At the r2SCAN + T-matrix and Boltzmann transport level, Zr on B's site in BN (F-43m) (neutral, 1 unpaired electron, 1e20 defects/cm³) (remark: this method missed its lab check; leaves out scattering by the defect's spin or reorientation; the force constants are rough) shows a reduction in lattice thermal conductivity at 300 K of 70 % and an increase in thermal resistivity at 300 K of 2.9 m K/kW.
According to r2SCAN + T-matrix and Boltzmann transport, the point defect Ta(Al) in AlAs (aluminum arsenide) (q = +2, defect density 1×10²⁰ cm⁻³, without phonon-carrier scattering) (remark: this method missed its lab check on dopants that give free carriers; the defect's scattering is probably a little low) has a reduction in lattice thermal conductivity at 300 K of 74 % and an increase in thermal resistivity at 300 K of 29 m K/kW.